{"compound": "otherwise hydrogen-terminated Si(001) 2x1 surface", "system": "reaction SiH4(g) → SiH3* + H* (dissociative adsorption) at the two atoms of one dimer (bare Ge and bare Ge), A = 2.36 nm² per surface cell", "method": "rev-vdW-DF2//r2SCAN+rVV10", "remark": "not checked against measurements", "E_ads before reaction (negative = bound) [eV]": -0.28, "reaction energy relative to the separated reactants [eV]": -1.51}
{"compound": "NO/Al3Ti(110) adlayer system with Al termination", "system": "in-plane cell area 1.4 nm²", "method": "optB88-vdW//rev-vdW-DF2", "remark": "not checked against measurements", "average E_ads at 0.7 adsorbates/nm², negative for exothermic adsorption [eV]": -3.19}
{"compound": "reaction Mo(cyclo[CCHCHCHCH])(Cp)* → Mo(Cp)* + cyclo[CCHCHCHCH]* on Mo(111)", "method": "RPBE//rev-vdW-DF2", "remark": "this method puts whole depositions too far uphill", "energy change of the surface reaction, each species adsorbed on its own [eV]": -0.93}
{"compound": "Fe–Pd pair (neutral atoms, isolated)", "system": "lowest-energy state found, with respect to the isolated atoms", "method": "scalar-relativistic MP2", "remark": "not checked against measurements", "E_int at R = 1.8 Å [eV]": 0.692, "E_int at R = 2 Å [eV]": -1.100}